Computed values

Formula, Space group, Method, E_f [eV atom⁻¹]
VMnIn2, P4mm, r2SCAN, 0.01